Computed values

crystal, symmetry, functional, net magnetic moment μ [Bohr magnetons per atom]
orthorhombic GaHf23N12, "Pmm2, No. 25", PBEsol, 0.00
Au2Sb3, R-3m, r²SCAN+rVV10, 0.00
hexagonal cadmium sulphide, "P6222, No. 180", r²SCAN, 0.00
orthorhombic Zr3CBi, "Cmcm, No. 63", r²SCAN, 0.00
orthorhombic CuHg2AlTe4, "Pmn21, No. 31", r²SCAN+rVV10, 0.00
monoclinic Ni4Pb3Si, "P21/m, No. 11", r²SCAN, 0.00
orthorhombic dicesium trisulfide, "Cmc21, No. 36", r²SCAN+rVV10, 0.00
cubic Sr3BiBr3, "Pm-3m, No. 221", r²SCAN+rVV10, 0.00